formula & space group & case & method & remark & result \\
\hline
interstitial oxygen in the asymmetric Σ75 52.2° grain boundary (3 -4 0)/(2 -11 10) of body-centred cubic molybdenum & - & site ranked 2 of 142 from the most stable by a learned potential, 0.67 solute atoms per nm² & PBEsol + Landauer transport & the same calculation in r2SCAN missed its lab check on pure metals' clean boundaries & Δγ$_{GB}$ (specific resistance change from the clean GB) 0.014 fΩ m²; ASR (area-specific resistance) 0.920 fΩ m²; mean electron reflection probability for incidence from the (3 -4 0) grain 53.2 %; mean electron reflection probability for incidence from the (2 -11 10) grain 52.5 %; ballistic Landauer conductance per unit area 0.5738 ×10¹⁵ S/m² \\
hydroxylated α-cristobalite SiO$_2$(101) surface with a single-silanol density of 4.9 OH/nm² & - & etch step (*CH2)(*O)2SiF + H(g) → (*O)2SiF• + *CH3 (H• breaking the Si-C back bond, from the C side; CH2 in place of one of the site's O neighbours), 1.63 nm² cell & r2SCAN+rVV10 & not checked against measurements & binding energy of the reactant on the surface before reaction (negative if bound) -0.08 eV \\
gas-phase reaction Zn(vinyl)Cl → ZnHCl + C2H2 & - & - & ωB97M(2)//PBE0-D3(BJ) & not checked against measurements & ΔH$_{rxn}$ at 298 K 158.4 kJ mol⁻¹ \\
amorphous Ta$_2$O$_5$ with 4.7 OH per 100 Å² of surface & - & reaction O-H* + HfCl4 → O-HfCl3* + HCl at a full inhibitor layer of aniline (bound by aniline + OH* → C6H6N* + H2O; 3.9 per nm²), less one molecule per cell,, 1.27 nm² cell, gas at 10 Pa & transition-state theory on optB88-vdW//r2SCAN+rVV10 & not checked against measurements; one patch of a glass that a learned potential made; the slab has a lower form; with estimated vibrations & activation energy for reaction out of the adsorbed state from the Arrhenius equation at 250 °C 0.83 eV; log10 of the rate constant from the adsorbed state in s⁻¹ at 250 °C 5.1; log10(k$_{rev}$/s⁻¹) at 250 °C 8.3; decadic logarithm of the reaction probability per incident molecule at 250 °C -1.7 \\
reaction Pt(CH3)2(cod)* → Pt(CH3)2* + cod* on Si-terminated PtSi(011) (axes b < a < c) & - & cod: 1,5-cyclooctadiene & harmonic transition-state theory on rev-vdW-DF2 & this method missed its lab check on barriers; it probably has a faster way to split; DFT didn't follow the whole path; the saddle is mainly another motion than the bond's breaking & log10 k$_f$(200 °C) in s⁻¹ 3.6; log10 k$_f$(300 °C) in s⁻¹ 5.5; log10 k$_f$(400 °C) in s⁻¹ 6.8; log10 of the reactive sticking coefficient at 300 °C 0.0 \\
gaseous InMe3(OMe2) & - & name: (dimethyl ether)trimethylindium & ωB97M-V without VV10//ωB97X-D3(BJ) & - & μ$_{tot}$ 3.27 D \\
clean (0001) surface of ruthenium & - & N atom (bonded to 3 H, and to Ru of the surface) of intact adsorbed NH3, coverage 0.99 per nm² & RPBE ΔSCF on r2SCAN+rVV10 geometries & - & N 1s core-electron binding energy (CEBE) from E$_F$ on a scale anchored to one measured line 399.91 eV \\
amorphous mixed oxide of indium, gallium and zinc in the atomic proportions 5:1:6 & - & In atom (bonded to 6 O at 2.15 to 2.32 Å), defect-free, quenched sample 1 & LAK on r2SCAN geometries & such values missed their lab check, which had only other elements; a learned potential made the glass & ¹¹⁵In quadrupolar coupling constant C_Q 106 MHz \\
bare GaN(10-10) surface & - & reaction SiH4(g) → SiH3* + H* (dissociative adsorption; SiH3 goes to the N atom and H to the Ga atom) at two top atoms that surface each other across a trough (bare Ga and bare N), 1.32 nm² cell & r2SCAN+rVV10 & not checked against measurements & pre-reaction adsorption energy, negative when bound -0.49 eV; product energy referenced to the separated reactants -1.86 eV \\
MgO & Fm-3m & Li interstitial (Li$_\text{i}$), charge +1, no free-carrier scattering, 1e20 defects/cm³ & r2SCAN + T-matrix and Boltzmann transport & this method missed its lab check on dopants that give free carriers; the defect's scattering is probably a little low & avg. phonon-defect scattering rate (ΔIFC only, f = 2 THz) 2.8 ns⁻¹; avg. phonon-defect scattering rate (ΔIFC only, f = 3 THz) 16 ns⁻¹; avg. phonon-defect scattering rate (ΔIFC only, f = 4 THz) 50 ns⁻¹; avg. phonon-defect scattering rate (ΔIFC only, f = 6 THz) 99 ns⁻¹; avg. phonon-defect scattering rate (ΔIFC only, f = 8 THz) 140 ns⁻¹; avg. phonon-defect scattering rate (ΔIFC only, f = 12 THz) 190 ns⁻¹ \\
monoclinic HfO2 & P21/c & Si on Hf's site, net spin 0 μB at charge 0 and 1 μB at charge -1, in a metastable form at charge 0 & DD-r2SCAN & one vibration describes it poorly; such values missed their lab check & Huang–Rhys factor for lattice relaxation after the charge-state change -1 → 0, evaluated in charge state 0 48; effective phonon energy at charge 0, 0/-1 configuration coordinate 42 meV; effective phonon energy at charge -1, 0/-1 configuration coordinate 31 meV \\
SiHCl$_3$ adsorption on Ni-terminated δ-Ni$_2$Si(100), axes ordered b < a < c & - & - & rev-vdW-DF2 & this method missed its lab check on binding energies; some starts fell apart, so it may be short-lived & free energy of adsorption with harmonic vibrational contributions at 200 °C and 10 Pa -0.33 eV; free energy of adsorption with harmonic vibrational contributions at 300 °C and 10 Pa -0.08 eV; free energy of adsorption with harmonic vibrational contributions at 400 °C and 10 Pa 0.17 eV \\
the gas-phase oxidative addition Rh(acac) + N2H4 → Rh(acac)(NH2)2 & - & acac: acetylacetonate & ωB97X-D3(BJ) & a ground state's spin is unsure & entropy change of the reaction at 298 K and 1 bar -175.7 J/(mol K); ZPE contribution to the enthalpy of reaction -2.4 kJ mol⁻¹ \\
Hf$_2$Si$_2$O$_5$N$_2$ glass & - & reaction Hf-O + HF → Hf-F + H-O of one molecule with one Hf-O bond, at one 2.02 Å bond picked for a low transition state, with the attacked Hf bonded to 6 O, and the leaving O to 2 Hf at an angle of 104° to the bond & PBE0-D3(BJ) on r2SCAN+rVV10 geometries & a learned potential made the glass & calculated zone-centre energy gap of the cell prior to the molecule's arrival 4.85 eV \\
AlN(10-10) (clean surface) & - & surface Al atom (bonded to 3 N, and to N of the adsorbate; 0.1 Å above the adsorbate-free surface's top heavy atom) beside the adsorbed product of the step SiMe3(NMe2) → SiMe3* + NMe2*, coverage 1.08 per nm² & r2SCAN on r2SCAN+rVV10 geometries & the product may have lower forms & ground-state QTAIM charge of Al 2.41 e; final-state Bader charge of Al, including the core-hole charge 2.71 e \\
scission by HF(aq) with HCl(aq) of the Si–N bond in the Si(NH$_2$)$_3$-NH$_2$ cluster model of SiN_x & - & 3 further explicit waters, etchant at 1 mol/L, its parts already together, associative path & B3LYP-D4/C-PCM & this method missed its lab check; ωB97M-V's Si-N barriers are far below those from measured etch rates & Gibbs free energy increase at 25 °C between the two points that define the ωB97M-V barrier 28.5 kJ mol⁻¹ \\
Si-O scission by HF$_2$⁻(aq) in Si(CH$_3$)$_3$-OSi(OH)$_3$ (silylated oxide/low-k cluster model) & - & 3 further explicit waters, etchant at 1 mol/L, associative path & ωB97M-V/C-PCM//B3LYP-D4 & this method missed its lab check & Gibbs free energy of the reactant complex relative to the separated reactants at 25 °C 12.5 kJ mol⁻¹; G$_{rel}$ of the intermediate (adduct, 25 °C, separated reactants as reference) 89.8 kJ mol⁻¹; G$_{rel}$ of the product complex (25 °C, reference: infinitely separated reactants) 22.4 kJ mol⁻¹ \\
removal of one neutral hydrogen atom from gaseous CH$_2$Br⁻ to leave CHBr⁻ & - & - & ωB97M-V//ωB97X-D3(BJ) & not checked against measurements & E$_{diss}$ at 0 K 3.81 eV \\
4H-SiC & P6$_3$mc & Co at the Si position (CoSi), 4H polytype, charge 0, spin 1/2, on the hexagonal site of Si, about Cs symmetry, nucleus: Si with 4 C at 1.88 to 1.90 Å, 3.06 Å from the atom with the most spin, mean of 4 alike & PBEsol on HSE06 geometries & may be spin-contaminated & Voronoi spin population of the atom 0.003 electrons \\
amorphous InGaZnO$_4$ with 6.9 OH per 100 Å² of surface & - & reaction [C4H9S]* + Hf(NMe2)4 → NMe2* + [C4H9S]Hf(NMe2)3 (Hf(NMe2)4 = tetrakis(dimethylamido)hafnium) at a full inhibitor layer of butanethiol (bound by BuSH + OH* → C4H9S* + H2O; 5.2 per nm²), less one molecule per cell,, 1.16 nm² cell & optB88-vdW//r2SCAN+rVV10 & not checked against measurements; one patch of a glass that a learned potential made; the slab has a lower form & reaction energy with the products still adsorbed, referenced to the separated reactants -0.05 eV; energy of the separated products relative to the separated reactants 1.00 eV \\
Al$_2$Pt & Fm-3m & fluorite-type structure, in tension along [110], other stresses relaxed & r²SCAN & - & interatomic distance of the most elongated Pt-Al neighbor pair at 0% strain in tension 2.554 angstrom; interatomic distance of the most elongated Pt-Al neighbor pair at 1% strain in tension 2.562 angstrom; interatomic distance of the most elongated Pt-Al neighbor pair at 2.5% strain in tension 2.575 angstrom; interatomic distance of the most elongated Pt-Al neighbor pair at 5% strain in tension 2.602 angstrom; interatomic distance of the most elongated Pt-Al neighbor pair at 7.5% strain in tension 2.634 angstrom; interatomic distance of the most elongated Pt-Al neighbor pair at 10% strain in tension 2.670 angstrom \\
β-Si$_3$N$_4$(0001) terminated with 6.0 NH$_2$ and 6.0 NH groups per nm² & - & reaction N-H* + AlMe2Cl → N-AlMeCl* + CH4 (first ligand exchange), 1.50 nm² cell & r2SCAN+rVV10 & - & Bader partial charge of the reacting nitrogen atom at the transition state -1.88 e; Bader partial charge of the reacting hydrogen atom at the transition state 0.34 e; Bader partial charge of the reacting aluminum atom at the transition state 2.45 e; Bader partial charge of the reacting carbon atom at the transition state -0.59 e \\
clean amorphous Al$_2$O$_3$ & - & reaction [C4H12NSi]* + MoCl5 → Cl* + [C4H12NSi]MoCl4* at a full inhibitor layer of (dimethylamino)trimethylsilane (bound by SiMe3(NMe2) → SiC4H12N* + CH3*; 0.9 per nm²), 1.11 nm² cell & rev-vdW-DF2//r2SCAN+rVV10 & not checked against measurements; in the adsorbed product the ligand only bridges to the surface; one patch of a glass that a learned potential made & reaction energy with the products still adsorbed, referenced to the separated reactants -0.20 eV \\
nonpolar o-phase (Pbcn) Hf$_{0.5}$Zr$_{0.5}$O$_2$ (111) film with 5 layers of metal ions and vacuum on both sides & - & indexed on a 4.9 × 5.7 × 5.2 Å cell, Hf and Zr in alternate planes, with 4 H2O taken up on each face per 48 Å² cell & r2SCAN+rVV10 & not checked against measurements; some molecules are loosely bound and turn easily; sensitive to the arrangement of H & bulk-referenced out-of-plane strain between cation planes 1 and 2 (labeled from the higher-vacuum-level side) 0.1 %; bulk-referenced out-of-plane strain between cation planes 2 and 3 (labeled from the higher-vacuum-level side) 0.1 %; bulk-referenced out-of-plane strain between cation planes 3 and 4 (labeled from the higher-vacuum-level side) 0.0 %; bulk-referenced out-of-plane strain between cation planes 4 and 5 (labeled from the higher-vacuum-level side) 0.0 % \\
appearance of F⁺ from gaseous CoF(CO)$_2$ under electron impact (co-products: Co(CO)$_2$ + 2 e⁻) & - & - & r2SCAN-D4//ωB97X-D3(BJ) & not checked against measurements; the double hybrid and the other functionals disagree & thermochemical reaction threshold ΔE(0 K) 22.23 eV \\
gas-phase reaction SiMe3(NC4H8) + HF → SiMe2F(NC4H8) + CH4 & - & NC4H8: pyrrolidino & CCSD(T)//PBE0-D3(BJ) & - & ΔH$_{rxn}$ at 298 K -162.0 kJ mol⁻¹ \\
an isolated pair of neutral Fe and Ga atoms & - & lowest electronic state found, relative to the separate atoms & scalar-relativistic MP2 & not checked against measurements & energy relative to the separated atoms at R = 0.25 Å 8521.0 eV; energy relative to the separated atoms at R = 0.3 Å 5530.0 eV; energy relative to the separated atoms at R = 0.35 Å 3800.1 eV; energy relative to the separated atoms at R = 0.7 Å 402.1 eV; energy relative to the separated atoms at R = 0.8 Å 246.9 eV; energy relative to the separated atoms at R = 0.9 Å 150.4 eV \\
Si & P6$_3$/mmc & interstitial Cu at the I3 (T2) stacking fault on (0001), charge +1, relative to its lowest site in the bulk & PBEsol on rescaled r2SCAN geometries (VASP) & not checked against measurements & segregation energy at a site with 4 silicon neighbours, 2.8 Å from the fault centre -0.091 eV \\
reaction Ti(N(CH3)2)3(Cp)* → Ti(CH3NCH2)(N(CH3)2)2(Cp)* + H* on Al-terminated γ-TiAl(110) & - & - & RPBE//rev-vdW-DF2 & the reactant is unbound in this method, so this means little & E$_{TS}$ − E$_{IS}$, with the adsorbed reactant as initial state 1.47 eV \\
the reaction SiCl3F* → SiCl2F* + Cl* on Si-terminated NiSi2(111) & - & - & harmonic transition-state theory on r2SCAN+rVV10//rev-vdW-DF2 & the same calculation in rev-vdW-DF2 missed its lab check on barriers & log10 k$_f$(200 °C) in s⁻¹ 3.1; log10 k$_f$(300 °C) in s⁻¹ 4.6; log10 k$_f$(400 °C) in s⁻¹ 5.7; 300 °C reverse rate constant per site at unit coverages, log10(k/s⁻¹) -4.3; log10 of the reactive sticking coefficient at 300 °C -8.3 \\
abstraction SiH$_2$Cl$_2$(g) + CH$_3$(g) → SiHCl$_2$(g) + CH$_4$(g) & - & - & ωB97X-D3(BJ) & - & Si–H bond distance (reacting bond, first reactant) 1.47 angstrom; Mayer bond order of the reacting Si-H bond in the first reactant 0.94; Hirshfeld partial charge on the Si atom of the first reactant 0.35 e \\
rock salt Al0.83Sc0.17N with compensating vacancies on 4.17% of the cation sites and compensating vacancies on 4.17% of the N sites & - & stress-free, one quasi-random Al38Sc8N46 cell & r2SCAN+rVV10 & - & a-axis lattice parameter 4.136 angstrom \\